According to phonons alone in PBEsol, at 300 K, Rh2Tc (No. 166) has an electron mean free path λ (300 K) of 5.7 nm.

At the DFT (PBEsol) level, HfZrB2O (R3m) shows a bulk resistivity at room temperature of 12.5 uOhm cm.

According to r2SCAN meta-GGA, Ti2MoB2 (P4/mbm) has a volume of 11.4 Å³ per atom.

At the r2SCAN+rVV10 level, BaBr6CsSc (No. 4) shows a pressure coefficient of the mean refractive index of 70.37 10⁻³ per GPa, a maximum stress-optic constant C of 18.76 per TPa, a max. AOFM for longitudinal acoustic waves of 102 10⁻¹⁵ s³/kg and a max. Brillouin FOM (n⁷p²/ρv) of 618.8 10⁻⁹ m² s/kg.

At the r2SCAN meta-GGA level, Li2Si3Tc (No. 194) shows an ω_max(Γ) without LO-TO splitting of 443 cm⁻¹, a lowest optic-mode frequency ω_opt,min of 45 cm⁻¹ and a root mean square phonon frequency ω_rms of 267 cm⁻¹.

According to a learned potential, harmonic, on a structure that the potential relaxed and DFT didn't, Ca2HgSr (No. 63) has a wavenumber of the lowest-lying q = 0 optical phonon computed with an ML potential (negative for an unstable mode) of 40 cm⁻¹, a maximum phonon frequency at Γ from a machine-learned interatomic potential (no NAC) of 165 cm⁻¹, a lowest cell-doubling zone-boundary phonon frequency (MLIP, imaginary modes shown as negative) of 24 cm⁻¹, an imaginary soft-mode frequency from an ML potential (most negative value, 0 if none) of 0 cm⁻¹, a maximum phonon frequency (machine-learning potential) of 165 cm⁻¹ and an average phonon frequency from a machine-learning interatomic potential of 96 cm⁻¹.

At the r2SCAN meta-GGA level, Ru7GaSi5P (P212121) shows a volume of 13.2 Å³ per atom.

At the rev-vdW-DF2 level, copper germanium telluride (No. 6) shows a mass per unit volume of 6.63 g cm⁻³, an E_hull (compound itself excluded from the hull) of 40 meV per atom and a DOS at the Fermi level of 0.32 per eV per atom. As measured, Cu2GeTe3 (tetragonal) has a density of 5.95 g/cm³ (experimental, not X-ray).